DFT results

AlHf2 (I4/mcm, #140), (100) face, 10.1 Å film by BLYP -> electronic DOS in a window of about ±0.2 eV centered on the Fermi energy 0.861 states/eV per atom
In2Ag2AuPd2 (C2/m, #12) by optPBE-vdW -> electronic DOS in a window of about ±0.2 eV centered on the Fermi energy 0.325 states/eV per atom
Ni3Fe2Mn5 (P4/mmm, #123) by GGA-PBEsol -> electronic DOS in a window of about ±0.2 eV centered on the Fermi energy 0.959 states/eV per atom, DOS spin polarization near E_F 15.59 %, G_VRH 78.71 GPa, Young's modulus (Voigt–Reuss–Hill average) 207.5 GPa, stiffness matrix element C11 240.2 GPa, stiffness matrix element C12 183.7 GPa
V2PdTe6 (C2/m, #12), atomically thin sheet, 2 layers by rVV10 -> electronic DOS in a window of about ±0.2 eV centered on the Fermi energy 0.696 states/eV per atom, DOS spin polarization near E_F 28.58 %, largest local magnetic moment (spin contribution) 1.364 Bohr magnetons
Cu2YLaSi2, (11-20) slab, about 8 Å thick (on the ordered crystal's own axes), with Ni for the outermost Cu by r²SCAN -> electronic DOS in a window of about ±0.2 eV centered on the Fermi energy 0.498 states/eV per atom
AlIn2Sr2 (C2/m, #12), (100) face, 10.4 Å film by GGA-PBEsol -> electronic DOS in a window of about ±0.2 eV centered on the Fermi energy 0.902 states/eV per atom
Cr3CAs (Cmcm, #63), (110) face, 5.6 Å film by GGA-PBEsol (remark: not the ground state) -> electronic DOS in a window of about ±0.2 eV centered on the Fermi energy 0.765 states/eV per atom, DOS spin polarization near E_F 43.61 %, largest local magnetic moment (spin contribution) 2.049 Bohr magnetons
Mo2Ti3WC6 (C2/m, #12), (110) face, 8.6 Å film by r2SCAN+SOC -> electronic DOS in a window of about ±0.2 eV centered on the Fermi energy 0.402 states/eV per atom
NbTa2VC4 (R3m, #160), (11-20) face, 4.6 Å film by GGA-PBEsol -> electronic DOS in a window of about ±0.2 eV centered on the Fermi energy 0.637 states/eV per atom
CoCu2Al (C2/m), (010) surface, 8.1 Å film by HSE -> electronic DOS in a window of about ±0.2 eV centered on the Fermi energy 0.271 states/eV per atom, DOS spin polarization near E_F 1.16 %, largest local magnetic moment (spin contribution) 1.956 Bohr magnetons
Sc2Pd2Ge (C2/c) by HSE -> electronic DOS in a window of about ±0.2 eV centered on the Fermi energy 0.328 states/eV per atom
In2Sc4O (I4/mmm, #139), (001) face, 22.6 Å film by r2SCAN+D3(BJ)-ATM -> electronic DOS in a window of about ±0.2 eV centered on the Fermi energy 0.469 states/eV per atom
Ru5Rh (C2/m), (100) surface, 14.1 Å film by TM -> electronic DOS in a window of about ±0.2 eV centered on the Fermi energy 1.056 states/eV per atom
ScSe5 (Cmcm), sheet, 2 layers by vdW-DF3-opt2 (remark: doubtful) -> electronic DOS in a window of about ±0.2 eV centered on the Fermi energy 0.343 states/eV per atom
Au2Mg4Ca (P42/mnm, #136), (001) face, 4.4 Å film by v2-sregTM -> electronic DOS in a window of about ±0.2 eV centered on the Fermi energy 0.494 states/eV per atom
LaLuO2 (R-3m, #166), (11-20) face, 8.4 Å film by GGA-PBEsol -> electronic DOS in a window of about ±0.2 eV centered on the Fermi energy 0.529 states/eV per atom
InZr2N (R-3m, #166), (11-20) face, 9.8 Å film by HSE12s -> electronic DOS in a window of about ±0.2 eV centered on the Fermi energy 0.369 states/eV per atom
PtRh2Ru (I4/mmm, #139), (100) face, 5.7 Å film by r²SCAN -> electronic DOS in a window of about ±0.2 eV centered on the Fermi energy 1.327 states/eV per atom
PtRuTa2 (C2/m, #12), (001) face, 4.8 Å film by HISS+SOC (remark: doubtful) -> electronic DOS in a window of about ±0.2 eV centered on the Fermi energy 0.719 states/eV per atom
HfY5P6 (C2/m, #12), (010) face, 17.6 Å film by r²SCAN -> electronic DOS in a window of about ±0.2 eV centered on the Fermi energy 0.178 states/eV per atom
YLa2Mg (P4mm, #99), (110) face, 10.4 Å film by r²SCAN -> electronic DOS in a window of about ±0.2 eV centered on the Fermi energy 1.331 states/eV per atom
AlCuLaSi2 (I-4m2, #119), (100) face, 4.1 Å film by HSEsol (remark: doubtful) -> electronic DOS in a window of about ±0.2 eV centered on the Fermi energy 0.590 states/eV per atom
AuNiSb (F-43m), (110) surface, 4.2 Å film by GGA-PBEsol -> electronic DOS in a window of about ±0.2 eV centered on the Fermi energy 0.907 states/eV per atom
In3Te (P4/mmm, #123) by r2SCAN+SOC (remark: doubtful) -> electronic DOS in a window of about ±0.2 eV centered on the Fermi energy 0.261 states/eV per atom
Au6HfMg5 (C2/m, #12), (100) face, 13.9 Å film by r²SCAN -> electronic DOS in a window of about ±0.2 eV centered on the Fermi energy 0.356 states/eV per atom
AlRh5 (P4/mmm, #123), (101) face, 10.6 Å film by r2SCAN+SOC -> electronic DOS in a window of about ±0.2 eV centered on the Fermi energy 1.176 states/eV per atom
W (Pm-3n), (110) surface, 4.4 Å film by GGA-PBEsol -> electronic DOS in a window of about ±0.2 eV centered on the Fermi energy 1.045 states/eV per atom
ZnAuMgBa (R3m, #160), (11-20) face, 7.0 Å film by mBEEF (remark: doubtful) -> electronic DOS in a window of about ±0.2 eV centered on the Fermi energy 0.591 states/eV per atom
MgHf4Zr5 (P4/mmm) by r²SCAN -> electronic DOS in a window of about ±0.2 eV centered on the Fermi energy 1.224 states/eV per atom
Ta5W2 (R-3m) by GGA-PBEsol -> electronic DOS in a window of about ±0.2 eV centered on the Fermi energy 0.967 states/eV per atom, G_VRH 81.35 GPa, Young's modulus (Voigt–Reuss–Hill average) 218.9 GPa, stiffness matrix element C11 340.5 GPa, stiffness matrix element C12 183.4 GPa, stiffness matrix element C13 175.4 GPa
Al5Rh4Ta (P4/mmm, #123) by optB88-vdW -> electronic DOS in a window of about ±0.2 eV centered on the Fermi energy 0.308 states/eV per atom
Zn5Cu4Ag (P4/mmm, #123) by GGA-PBEsol -> electronic DOS in a window of about ±0.2 eV centered on the Fermi energy 0.256 states/eV per atom